DFT results

crystal & space group & experimental value & method & result \\
\hline
In$_{24}$V$_{7}$SbO$_{56}$ & Fmm2 & - & DFT-r2SCAN & density 6.47 g/cm³; energy above competing phases 70 meV/atom; cohesive energy 4.84 eV/atom \\
monoclinic AlNbO$_{4}$ & - & - & DFT-r2SCAN & density 4.33 g/cm³; energy above competing phases -27 meV/atom; cohesive energy 6.64 eV/atom \\
Sr$_{3}$Al$_{8}$ & Immm & - & DFT-r2SCAN & density 2.90 g/cm³; energy above competing phases 19 meV/atom; cohesive energy 3.37 eV/atom; states at Fermi level 0.42 per eV per atom \\
HfCoSi & Pnma & - & DFT-r2SCAN & density 10.25 g/cm³; energy above competing phases -50 meV/atom; cohesive energy 6.06 eV/atom; states at Fermi level 0.40 per eV per atom \\
Nd$_{2}$SiS$_{5}$ & P2$_{1}$/c & - & DFT-HSE06 & density 4.40 g/cm³; energy above competing phases 14 meV/atom \\
Sc$_{3}$HgS & Pnma & - & r²SCAN+rVV10 & density 5.93 g/cm³; energy above competing phases 20 meV/atom; cohesive energy 4.42 eV/atom; states at Fermi level 0.62 per eV per atom \\
DyNiSn4 & Cmmm & - & DFT-r2SCAN & density 8.34 g/cm³; energy above competing phases 55 meV/atom; states at Fermi level 0.37 per eV per atom \\
SrSn$_{3}$S$_{4}$ & Pm & - & r²SCAN+rVV10 & density 4.77 g/cm³; energy above competing phases 32 meV/atom; cohesive energy 4.07 eV/atom \\
Y$_{15}$Ag$_{16}$SbSe$_{32}$ & P1 & - & DFT-PBEsol & density 6.24 g/cm³; energy above competing phases 33 meV/atom \\
NbPt2 & Immm & - & DFT-r2SCAN & density 16.90 g/cm³; energy above competing phases -47 meV/atom; cohesive energy 6.68 eV/atom; states at Fermi level 0.54 per eV per atom \\
Ca$_{3}$MgPt$_{8}$ & R3m & - & DFT-r2SCAN & density 12.75 g/cm³; energy above competing phases 47 meV/atom; cohesive energy 5.34 eV/atom; states at Fermi level 0.62 per eV per atom \\
TiS$_{2}$ & P-3m1 & density = 3.28 g/cm³, cohesive energy = 4.94 eV per atom (heats of formation) & DFT-r2SCAN & density 3.07 g/cm³; energy above competing phases -33 meV/atom; cohesive energy 5.01 eV/atom \\